{"formula": "Ti₆In₂N", "sg": "#164", "xc": "r2SCAN", "bulk modulus K [GPa]": 119}
{"formula": "UO2(C2O4)·3H2O", "sg": "P21/c", "xc": "r2SCAN+rVV10", "bulk modulus K [GPa]": 14}
{"formula": "Cr3Si-type Ta₃Pt", "xc": "r2SCAN", "bulk modulus K [GPa]": 240}
{"formula": "MgTa₂Ru₃", "sg": "#123", "xc": "r2SCAN", "bulk modulus K [GPa]": 192}